| Crystal | Symmetry | Functional | ħω_ph at 50% of cumulative ρ(77 K) [meV] |
|---|---|---|---|
| orthorhombic In3Au3Sr | Pmmn, #59 | r²SCAN | 6.0 |
| TiGa2 | I41/amd | r²SCAN | 18 |
| rhombohedral Ga2ZnRuSc4 | R-3m, #166 | r²SCAN | 12 |
| BiNiSe | P213 | r²SCAN | 12 |
| Ag5Al3 | C2/m | r²SCAN | 9.7 |
| orthorhombic Pd2YSi | Pnma, #62 | r²SCAN | 11 |
| cubic BiPdMg | F-43m, #216 | PBEsol + spin-orbit coupling | 9.7 |
| tetragonal YB2C2 | P4/mbm, #127 | r²SCAN | 20 |
| BaSr2Ga2Ge2 | Immm | r²SCAN | 9.1 |
| orthorhombic RhYGe2 | Immm, #71 | r²SCAN | 12 |
| hexagonal Ni3La7 | P63mc, #186 | r²SCAN | 6.5 |
| ThAs | Fm-3m | PBEsol + spin-orbit coupling | 12 |